First-principles data

Task: estimate the r2SCAN+rVV10 result for one N2 molecule in vitreous As2Se3 (most stable site in a single supercell, center 2.8 Å from the nearest unperturbed host atom, shortest guest–host distance d(N–As) = 3.12 Å, static) (remark: a learned potential made the glass).
Answer: Bader charge of the molecule -0.07 e, bond length in the molecule 1.114 Å, largest displacement of an atom of the glass 1.42 Å and strain energy of the glass 0.11 eV

Q: What does r2SCAN+rVV10 give for one triplet O2 molecule in vitreous CaMgSi2O6 (at one cell's bottleneck, in a ring of 2 Ca, 1 Mg, 4 Si and 7 O atoms, centred 2.2 Å from the nearest atom of the undisturbed glass, closest contact O to O 2.40 Å, at the transition state) (remark: a learned potential made the glass; bonds of the glass change; the search can miss sites where the gas takes an electron or reacts)?
A: The Bader charge of the molecule is -0.11 e, the share of the free molecule's spin that stays on it is 0.95, the bond length in the molecule is 1.237 Å, the largest displacement of an atom of the glass is 2.03 Å, the strain energy of the glass is 0.75 eV and the strain energy that stays once the gas is removed is 0.35 eV.

Q: What does r2SCAN+rVV10 give for one NH3 molecule in vitreous GeS2 (most stable site in a single supercell, center 2.81 Å from the nearest unperturbed host atom, shortest guest–host distance d(N–Ge) = 2.00 Å, static) (remark: a learned potential made the glass; bonds of the glass change)?
A: The Bader charge of the molecule is 0.18 e, the longest bond length in the molecule is 1.041 Å, the largest displacement of an atom of the glass is 1.20 Å and the strain energy of the glass is 1.26 eV.